First-principles data

| Formula | Case | Functional | Remark | Result |
|---|---|---|---|---|
| amorphous SiO2 network averaging 1/6 OH group per Si atom (model stoichiometry Si36O75H6) | reaction Si-O + H2O → Si-OH + H-O of one molecule with one Si-O bond, for one representative 1.61 Å Si–O bond, attacked Si coordinated by 4 O, leaving O by 2 Si, Si–O–Si angle 171° | r2SCAN+rVV10 | not checked against measurements; the glass is a bond-switching model | relative energy ΔE of the reactant complex (free gas + empty glass = 0) -0.46 eV |
| non-crystalline HfO2 with 6.7 surface OH groups per square nanometer | reaction O-H* + Hf(MeCp)2Me(OMe) → O-Hf(MeCp)2Me* + MeOH (Hf(MeCp)2Me(OMe) = methoxo(methyl)bis(methylcyclopentadienyl)hafnium) at a full inhibitor layer of aniline (bound by aniline + OH* → C6H6N* + H2O; 4.2 per nm²), less one molecule per cell,, 1.19 nm² surface unit cell | HSE06-D3(BJ)//r2SCAN+rVV10 | not checked against measurements; a surface atom is drawn up, over an unknown barrier; one patch of a glass that a learned potential made | final-state energy with products adsorbed, relative to reactants at infinite separation 0.71 eV; overall reaction energy, separated reactants to separated products 1.14 eV |
| gas-phase dissociative ionization e⁻ + SiEt(NMe2)2 → SiEt(NMe2)⁺ + NMe2 + 2 e⁻ | - | PBE0-D3(BJ)//ωB97X-D3(BJ) | not checked against measurements | Eth (thermochemical, 0 K) 9.58 eV |
| the gas-phase dissociation WOCl → WO + Cl | - | PBE0-D3(BJ)//ωB97X-D3(BJ) | not checked against measurements; a ground state's spin is unsure | bond strength (BDE, 0 K) 4.71 eV |